Computed values

r²SCAN+rVV10 run on Sn4TeS3 [R3, #146] finished: shear modulus = 11 GPa, modulus of elasticity = 28 GPa
r2SCAN run on RhPt4Ga2 [Ibam] finished: mean atomic volume = 15.0 Å³ per atom
r2SCAN run on Ba2(O2)3 [C2/m, #12] finished: theoretical density = 4.73 g cm⁻³, energy relative to the most stable decomposition products = 98 meV per atom, cohesion energy = 4.11 eV/atom, electronic density of states at the Fermi level N(E_F) = 0.10 per eV per atom
r2SCAN run on AcGe3 [P63/mmc, #194] finished: shear modulus = 32 GPa, modulus of elasticity = 83 GPa